DFT results

| Formula | Symmetry | Case | Functional | Remark | Result |
|---|---|---|---|---|---|
| Mo₄C₂SiGe | P6̄m2 | - | r2SCAN | - | density 8.092 g/cm³; mean distance to the nearest neighbour 2.257 Å; lattice constant a 3.122 Å; lattice constant c 12.37 Å; mean distance from the Mo site to its 3 nearest neighbours 2.129 Å |
| AuMgBi intermetallic | R3̄m | - | MS-PBEl | doubtful: it includes the strain energy of another functional's geometry | formation energy -0.35 eV per atom |
| BaCaW2O8 | I-4 | - | HSEsol | - | calculated band gap 5.81 eV |
| CdScS2 | R-3m | - | LDA | - | lowest optical phonon at the zone centre (negative if imaginary) 68.48 cm⁻¹ |
| Lu₂S₂Te | Immm | - | revTPSS | - | electron effective mass 0.32 electron masses |
| TiTa₂ intermetallic | I4/mmm | in the unit cell of TiV₂ | r2SCAN | - | resistivity times mean free path, ρλ (in the basal plane) 3.467 10⁻¹⁶ Ω m²; resistivity times mean free path, ρλ (along c) 4.568 10⁻¹⁶ Ω m² |
| Au₂In₂BiSb (gold indium bismuth antimonide) | P4̄m2 | - | PBEsol | - | density of states within about 0.2 eV of the Fermi level 0.361 states/eV per atom |
| V₂AgPd₅ intermetallic | I4/mmm | - | PBEsol+SOC | not the ground state | density of states within about 0.2 eV of the Fermi level 1.191 states/eV per atom; largest spin moment on one atom 1.682 μB; largest orbital moment on one atom, in size 0.022 μB |
| Sc₂CSb | P6₃/mmc | - | HSE06 | - | lowest optical phonon at the zone centre (negative if imaginary) 60.03 cm⁻¹ |
| BaZnInGa₂ intermetallic | Imm2 | - | MACE-MPA-0 (machine-learned potential) | - | volume 24.6 Å³ per atom |
| TiNb₂Si₆ (titanium niobium silicide) | C222 | - | PBEsol | - | bulk modulus 177 GPa |
| SrGa₃Al₄ intermetallic | P4/mmm | - | vdW-DF-cx | - | calculated band gap 0.00 eV |
| Y₄PNS₂ | P2/m | - | HSE06 | - | volume 19.8 Å³ per atom |
| ordered Mo₀.₇₅W₀.₂₅O₃ | Cm | -2.4% biaxial strain parallel to (001) | r2SCAN | without LO-TO splitting | highest zone-center phonon 1061 cm⁻¹ |
| GaSnO2 | R-3m | - | r2SCAN | - | resistivity from phonons at 300 K (in the basal plane) 5.336 μΩ cm; resistivity from phonons at 300 K (along c) 107.9 μΩ cm; electron-phonon coupling constant λ 0.357; electrons' mean free path at 300 K 21.95 nm |
| CuSc₂ZrO (copper scandium zirconium oxide) | P4/mmm | - | PBEsol | without LO-TO splitting | highest zone-center phonon 567 cm⁻¹ |
| Si2TeS3 | Cm | - | r²SCAN+D4 | - | electron effective mass 0.81 electron masses |
| HfSc2B6 | P6/mmm | - | r2SCAN | - | phonon-limited resistivity at 300 K 9.5 μΩ cm |
| Ti₃Pt₄ intermetallic | I4/mmm | uniaxial strain ε = -0.8% along [100] | r2SCAN | - | lattice constant c 19.94 Å; density 13.79 g/cm³; mean distance to the nearest neighbour 2.633 Å; shortest distance from Ti to its first shell of neighbours 2.577 Å; longest distance from Ti to its first shell of neighbours 3.364 Å; mean transverse strain 0.337 % |
| In₃Al₃NP₅ | P3m1 | - | LDA | - | formation energy -0.35 eV per atom |
| SnSi4Ge2C | Cm | -1.5% biaxial strain in the (001) plane | PBEsol | without LO-TO splitting | highest zone-center phonon 737 cm⁻¹ |
| Hf₂ZrS₂Se₄ | C2/m | -3% biaxial strain parallel to (001) | PET-OMat-S+D3(BJ) (machine-learned potential) | without LO-TO splitting | highest zone-center phonon 317 cm⁻¹ |
| NbAs | I41md | -1.2% biaxial strain in the (100) plane | PBEsol | - | lowest optical phonon at the zone centre (negative if imaginary) 150.8 cm⁻¹ |
| barium diazide | P2₁/m | - | r2SCAN | - | volume 16.2 Å³ per atom |